Task: estimate the MACE-MPA-0 (machine-learned potential) result for the (100) surface of MgSiO3 [C2/m] (10.3 Å film).
Answer: surface energy γ 0.86 J/m2

Task: estimate the PBE+D3(BJ) result for monoclinic SbVS₄ [P2/m, monoclinic] (remark: doubtful).
Answer: mean layer spacing 5.439 Å

Task: estimate the r2SCAN result for cubic Rb₃Bi [Fm3̄m, cubic].
Answer: heat of formation -0.47 eV atom⁻¹

Task: estimate the PBE result for L21 Co₂MnSi(110) (film 7.8 angstroms in thickness) (remark: doubtful: it includes the strain energy of another functional's geometry).
Answer: surface energy γ 2.30 J/m2

Q: What does PBEsol give for orthorhombic AuPTeI [Pmc2₁, orthorhombic] (remark: doubtful: the cell and its end members may not have kept one structure)?
A: The ΔH_mix relative to AuTe₂I (Pmma) and AuP₂I (Pmma) is 24.05 meV per atom.

Task: estimate the PBEsol result for tetragonal LaFeSi(100) [P4/nmm, tetragonal] (film 12.1 angstroms in thickness) (remark: doubtful).
Answer: nearest-neighbor distance averaged over all atoms 2.459 Å, geometric slab thickness excluding atomic radii 10.67 Å and shortest interatomic distance d_min 2.251 Å

Task: estimate the LDA result for the (010) surface of In2AlP2Sb [Imm2] (10.7 Å film).
Answer: computed direct band gap 0.487 eV

Task: estimate the PBEsol result for tetragonal Cd₅S₂Se₂Te [I4̄m2, tetragonal].
Answer: atomic volume 28.0 Å³ per atom

Q: What does PBEsol give for the (110) surface of CaSO4 [F-43m] (6.0 Å film)?
A: The IP is 7.44 eV.

Task: estimate the HSE06@PBE result for a sheet of LiSbO2 [P4mm] (4 layers).
Answer: computed energy gap 2.11 eV

Q: What does PBEsol give for orthorhombic TiMoCo(010) [Ima2, orthorhombic] (film 5.8 angstroms in thickness)?
A: The E_vac − EF is 3.72 eV.

Task: estimate the PBE result for La_Ba in monoclinic BaSnS₂ [P2₁/c, monoclinic] (substitution level 1/8).
Answer: lattice parameter a 6.086 Å, length of lattice vector b 12.47 Å, cell parameter along the c axis 6.290 Å, doped-site bond distance d_avg, averaged over the 6 nearest neighbours 2.977 Å and change in cell volume per atom -1.839 %

Q: What does r2SCAN give for the (100) surface of HfPtGe2 [Pmn21] (7.7 Å film) (remark: doubtful: it includes the strain energy of another functional's geometry)?
A: The surface energy γ is 1.49 J/m2.

Task: estimate the PBE result for orthorhombic In₄GaPAs₄(010) [Imm2, orthorhombic] (film 4.2 angstroms in thickness).
Answer: IP 4.89 eV

Q: What does PBEsol give for Ga_Al in rhombohedral InAlAsSb [R3m, rhombohedral] (substitution level 1/7)?
A: The density of states within about 0.4 eV of the Fermi energy is 0.079 states/eV per atom.

Q: What does HSE06@PBE give for rhombohedral LiYS₂(112̄0) [R3̄m, rhombohedral] (film 3.9 angstroms in thickness)?
A: The computed energy gap is 4.19 eV.

Q: What does PBE give for a film with its surfaces parallel to the (110) planes of W (thickness of about 11 Å, with substitution of the outermost W by Ti)?
A: The E_vac − EF is 4.36 eV.

Task: estimate the PBEsol result for V_Al[0] in trigonal NiAl₂ [P3̄m1, trigonal] (Ni-rich case, periodic cell with 27 atoms).
Answer: energy of formation 1.25 eV

Q: What does PBEsol give for hexagonal SiSn(112̄0) [P6₃/mmc, hexagonal] (film 7.6 angstroms in thickness)?
A: The surface energy γ is 0.74 J/m2.

Q: What does MACE-MPA-0 (machine-learned potential) give for Ge_Al in cubic Li₂PdAl [F4̄3m, cubic] (substitution level 1/8)?
A: The substitutional energy is -0.19 eV.

Task: estimate the PBE+D3(BJ) result for Zrᵢ[0] in monoclinic Hf₃ZrSe₈ [C2/m, monoclinic] (supercell size: 24 atoms, reference: pure elements).
Answer: energy of formation -1.57 eV

Q: What does PBE give for trigonal ScInN₂ [P3m1, trigonal]?
A: The C44 is 47.39 GPa, the Hill-averaged Poisson ratio is 0.335, the aggregate compressional wave velocity VP is 6.162 km s⁻¹, the polycrystalline shear wave velocity is 3.070 km s⁻¹ and the ΘD (elastic) is 413.6 K.

Q: What does r²SCAN+SOC give for antifluorite Li₂Se(111) (film 17.4 angstroms in thickness)?
A: The surface energy γ is 0.34 J/m2.

Experimentally, SiO2 (amorphous) has an ionisation energy of 9.4 eV.
Task: estimate the PBE+D3(BJ) result for alpha-cristobalite SiO₂(100) (film 5.0 angstroms in thickness).
Answer: IP 8.55 eV